Computed values

Task: estimate the r²SCAN result for LaCo2BP (I4mm).
Answer: ⟨V_Bader⟩(La) 20.6 Å^3, ⟨V_Bader⟩(Co) 11.5 Å^3, ⟨V_Bader⟩(B) 11.3 Å^3 and ⟨V_Bader⟩(P) 17.6 Å^3

Task: estimate the r²SCAN result for Rh₂Cm₅O₁₂ (C2/m, #12).
Answer: ⟨V_Bader⟩(Rh) 10.7 Å^3, average QTAIM atomic volume of Cm 17.0 Å^3 and ⟨V_Bader⟩(O) 13.2 Å^3

Q: What does r²SCAN+U+rVV10 give for MnCdKBr₅ (C2/c, #15)?
A: The hull distance is 60 meV per atom and the volumetric mass density is 3.94 g/cm3.

Task: estimate the HSE result for trizinc diantimonide (Zn₃Sb₂) (C2/m, #12).
Answer: bandgap calculated with spin–orbit coupling (SOC) 0.00 eV

Q: What does r²SCAN give for Au₃Sr₂ (Cmcm, #63)?
A: The bandgap calculated with spin–orbit coupling (SOC) is 0.00 eV.

Task: estimate the r²SCAN result for ThK₅F₉ (Cmc2₁, #36).
Answer: bandgap (r2SCAN, SOC not included) 6.92 eV

Q: What does r²SCAN+U+rVV10 give for Co₂KCs₃Cl₈ (P-3m1, #164)?
A: The VB1–VB2 splitting in the spin channel of the VBM is 0.00 eV.

Q: What does r²SCAN give for barium tantalum oxynitride (BaTaO₂N) (P4mm, #99)?
A: The bulk modulus divided by modulus of rigidity is 1.49, the speed of longitudinal sound waves is 5.36 km s⁻¹, the sound velocity v_T (shear mode) is 3.19 km s⁻¹, the mean sound velocity v_m is 3.54 km s⁻¹, the Debye temperature T_D is 434 K and the theoretical minimum κ_L is 1.1 W/mK.